At the HSE06 on r²SCAN geometries level, heavily vanadium-doped germanium (Fd-3m, 3.12% of sites substituted, 1.4×10²¹ cm⁻³) (periodic array of neutral dopants, at the undoped r2SCAN lattice, no spin-orbit coupling, conduction band edge taken at L) (remark: not checked against measurements) shows a theoretical mean energy of the majority-spin V d level in the gap (above the valence band edge) of 0.97 eV, a theoretical bottom of the majority-spin V d level in the gap (above the valence band edge) of 0.97 eV, a theoretical top of the majority-spin V d level in the gap (above the valence band edge) of 0.97 eV, a filling of the majority-spin V d level in the gap of 0.0 % and a share on V of the majority-spin V d level in the gap of 50 %.